First-principles data

## EuMgGe (space group Pnma, orthorhombic)
DFT (r2SCAN) results
elastic constant (C44): 45.2 GPa
elastic constant (C55): 33.7 GPa
elastic constant (C66): 48.5 GPa

## Ru$_2$O$_5$ (space group C2/c, monoclinic)
DFT (r2SCAN) results
elastic constant (C44): 172 GPa
elastic constant (C55): 69.3 GPa
elastic constant (C66): 92.4 GPa
elastic constant (C15): 28.3 GPa
elastic constant (C25): -20.1 GPa
elastic constant (C35): -16.4 GPa

## SrCuInTe3 (space group P21/m)
r2SCAN+rVV10 results
elastic constant (C11): 49.9 GPa
elastic constant (C12): 26.5 GPa
elastic constant (C13): 31.2 GPa
elastic constant (C22): 78.3 GPa
elastic constant (C23): 24.8 GPa
elastic constant (C33): 73.0 GPa

## YNi$_2$GaSi (space group P4/nmm, tetragonal)
DFT (r2SCAN) results
elastic constant (C11): 213 GPa
elastic constant (C12): 78.3 GPa
elastic constant (C13): 117 GPa
elastic constant (C33): 188 GPa
elastic constant (C44): 72.7 GPa
elastic constant (C66): 47.9 GPa

## MoMnRh$_6$ (space group P4/mmm, tetragonal)
DFT (r2SCAN) results
elastic constant (C11): 477 GPa
elastic constant (C12): 95.8 GPa
elastic constant (C13): 185 GPa
elastic constant (C33): 410 GPa
elastic constant (C44): 191 GPa
elastic constant (C66): 100 GPa

## SrLa$_2$HfO$_6$ (space group R3, rhombohedral)
DFT (r2SCAN) results
elastic constant (C11): 227 GPa
elastic constant (C12): 121 GPa
elastic constant (C13): 68.0 GPa
elastic constant (C33): 119 GPa
elastic constant (C44): 48.5 GPa
elastic constant (C14): 2.1 GPa

## C$_{18}$H$_{30}$O$_2$ (space group P-1, triclinic)
r2SCAN+rVV10 results
elastic constant (C45): -1.3 GPa
elastic constant (C46): -0.5 GPa
elastic constant (C56): 1.0 GPa

## HfZr2Ge2 (space group P4/mbm)
DFT (r2SCAN) results
elastic constant (C11): 266 GPa
elastic constant (C12): 63.4 GPa
elastic constant (C13): 87.3 GPa
elastic constant (C33): 205 GPa
elastic constant (C44): 105 GPa
elastic constant (C66): 77.0 GPa